DFT results

With r2SCAN+rVV10, we obtain for lithium strontium protactinium selenide (LiSrPaSe4) [Imma] a V/N of 27.3 Å³ per atom. With r2SCAN meta-GGA, we obtain for Nb2WMo8 [C2/m] a shear modulus μ of 117 GPa, an E of 304 GPa, a Poisson ratio (ν) of 0.30, a mass per unit volume of 10.7 g/cm³, a bulk modulus B of 258 GPa and an A^U of 0.29. With r2SCAN meta-GGA, we obtain for the Zr-Au compound ZrAu2 [P6/mmm] a real part of the dielectric function at 633 nm of -5.3 and an imaginary dielectric function ε_2(633 nm) of 23. With r2SCAN meta-GGA, we obtain for the Au-Zn-Al compound Au3Zn2Al2 [C2/m] a V/N of 16.9 Å³ per atom. Calculations on silver copper fluoride (Ag2Cu3F10) [C2/m] with r2SCAN meta-GGA yield a d ln μ/d ln V of the magnetic moment μ of -0.06 and a bulk modulus B of 66.0 GPa. Calculations on the Lu-Mn-Al compound LuMn4Al8 [I4/mmm] with r2SCAN meta-GGA yield a Fermi-level DOS projected onto Lu 5d orbitals (per eV per Lu atom) of 0.27, a Fermi-level DOS projected onto Lu 4f orbitals (per eV per Lu atom) of 0.002, a Fermi-level DOS projected onto Mn 3d orbitals (per eV per Mn atom) of 0.48 and a Fermi-level DOS projected onto Al 3p orbitals (per eV per Al atom) of 0.11. Calculations on the La-Rh-Pd compound La8RhPd2 [C2/m] with r2SCAN meta-GGA yield a bulk resistivity times mean free path along the axis where the product is largest of 39.3 ×10⁻¹⁶ Ω m² and a degree of transport spin polarisation of 13 %. Calculations on rubidium chromium chloride (Rb2CrCl5) [P4/mmm] with r2SCAN+U+rVV10 yield a mean Bader atomic volume of rubidium of 27.3 Å^3, a mean Bader atomic volume of chromium of 9.0 Å^3 and a mean Bader atomic volume of chlorine of 30.2 Å^3. Calculations on zirconium nickel antimonide (ZrNi9Sb2) [P4/mmm] with r2SCAN meta-GGA yield a D(E_F) of 0.62 per eV per atom. Calculations on RbNaCa2Nb4O13 [P4/mmm] with HSE06 hybrid DFT yield a theoretical minimum direct band gap of 3.65 eV and a theoretical energy gap including spin-orbit interaction of 3.01 eV. Calculations on europium nickel germanide (EuNi9Ge4) [I4/mcm] with r2SCAN meta-GGA yield a Fermi-level DOS projected onto Eu 5d orbitals (per eV per Eu atom) of 0.49, a Fermi-level DOS projected onto Eu 4f orbitals (per eV per Eu atom) of 0.91, a Fermi-level DOS projected onto Ni 3d orbitals (per eV per Ni atom) of 0.83, a Fermi-level DOS projected onto Ge 4s orbitals (per eV per Ge atom) of 0.059 and a Fermi-level DOS projected onto Ge 4p orbitals (per eV per Ge atom) of 0.42. Calculations on the Fe-Rh-Cu-In compound FeRh4CuIn2 [P4/mmm] with r2SCAN meta-GGA yield a real part of the dielectric function at 633 nm of -1.5 and an imaginary dielectric function ε_2(633 nm) of 27. Calculations on La2Ni15Au2 [R-3m] with r2SCAN meta-GGA yield a 5d-projected electron count per Au site in the occupied bands of 9.6 and a normalized first moment of the occupied Au 5d projected density of states about E_F of -5.37 eV. Calculations on the Mo-Fe-Co compound MoFeCo6 [P4/mmm] with r2SCAN meta-GGA yield a Fermi-level DOS projected onto Mo 4d orbitals (per eV per Mo atom) of 0.78, a Fermi-level DOS projected onto Fe 3d orbitals (per eV per Fe atom) of 0.25 and a Fermi-level DOS projected onto Co 3d orbitals (per eV per Co atom) of 1.01. With r2SCAN meta-GGA, we obtain for VCo4Ni2 [P1] a μ_0M of 0.90 T and a spin polarization of the density of states at the Fermi level of -53 %. With HSE06 hybrid DFT, we obtain for Rb2PdF6 [Fm-3m] a theoretical E_gap of 4.61 eV. With r2SCAN+rVV10, we obtain for Rb2LiSbS4 [Fddd] a mean Bader atomic volume of rubidium of 30.3 Å^3, a mean Bader atomic volume of lithium of 3.4 Å^3, a mean Bader atomic volume of antimony of 18.8 Å^3 and a mean Bader atomic volume of sulfur of 37.9 Å^3. With r2SCAN meta-GGA, we obtain for copper cadmium fluoride (CuCdF6) [R-3] a μ_Cu of 0.65 μ_B. Calculations on La6Bi3AsTe2 [C2/m] with r2SCAN+rVV10 yield an average net Bader charge per La atom of 1.56 e, an average net Bader charge per Bi atom of -1.59 e, an average net Bader charge per As atom of -1.80 e and an average net Bader charge per Te atom of -1.39 e. With r2SCAN meta-GGA, we obtain for iron nickel silicide (FeNi9Si2) [P4/mmm] a V/N of 10.6 Å³ per atom. With r2SCAN+rVV10, we obtain for ordered KMgSb0.5P0.5 [P4mm] an average electron effective mass of 0.28 m_0. Calculations on the Rh-Pd-Zn compound RhPd3Zn4 [Pmmm] with r2SCAN meta-GGA yield an elastic tensor component C11 of 205 GPa, an elastic tensor component C12 of 150 GPa, an elastic tensor component C13 of 149 GPa, an elastic tensor component C22 of 270 GPa, an elastic tensor component C23 of 95.9 GPa and an elastic tensor component C33 of 266 GPa. With r2SCAN meta-GGA, we obtain for thallium iridium fluoride (TlIrF6) [R-3] an Ir–F nearest-neighbor distance of 1.89 Å and a Tl–F nearest-neighbor distance of 2.94 Å. With r2SCAN+U+rVV10, we obtain for silver copper palladium chloride (AgCu2PdCl6) [P-1] a theoretical VBM-to-CBM gap of the insulating spin channel of 0.62 eV. With r2SCAN+rVV10, we obtain for GdDyS2Cl2 [Pmm2] (remark: 4f levels left out) an E_hull of 32 meV/atom, a mass per unit volume of 4.72 g/cm³ and a net magnetic moment excluding Dy 4f moments of 0.00 μB per formula unit. Calculations on SrCaAl [Cmcm] with r2SCAN meta-GGA yield an imaginary part of the dielectric constant due to interband transitions at 3 eV of 3.8 and an imaginary part of the dielectric constant due to interband transitions at 5 eV of 3.4. With r2SCAN meta-GGA, we obtain for the Sr-Ca-Pt-Zn compound SrCaPt2Zn [Imm2] an elastic tensor component C11 of 137 GPa, an elastic tensor component C12 of 74.9 GPa, an elastic tensor component C13 of 47.8 GPa, an elastic tensor component C22 of 156 GPa, an elastic tensor component C23 of 43.0 GPa and an elastic tensor component C33 of 110 GPa. With r2SCAN meta-GGA, we obtain for Sr4PdPt [P4/mmm] a D(E_F) of 0.15 per eV per atom. With r2SCAN meta-GGA, we obtain for calcium hafnium nickel silicide (CaHfNi4Si4) [P4/mmm] an average net Bader charge per Ca atom of 1.36 e, an average net Bader charge per Hf atom of 1.77 e, an average net Bader charge per Ni atom of -0.64 e and an average net Bader charge per Si atom of -0.14 e. With r2SCAN meta-GGA, we obtain for the Ba-Au-Ga compound Ba2Au5Ga2 [P4/mmm] a mass per unit volume of 10.5 g/cm³. With r2SCAN+U, we obtain for actinium cobalt rhodium oxide (Ac2CoRhO6) [P2_1/c] a bulk resistivity times mean free path along the axis where the product is largest of 438 ×10⁻¹⁶ Ω m² and a degree of transport spin polarisation of -100 %. Calculations on bismuth copper sulfide (BiCuS2) [Pm] with r2SCAN meta-GGA yield an elastic tensor component C11 of 59.5 GPa, an elastic tensor component C12 of 28.6 GPa, an elastic tensor component C13 of 26.5 GPa, an elastic tensor component C22 of 107 GPa, an elastic tensor component C23 of 51.9 GPa and an elastic tensor component C33 of 76.4 GPa.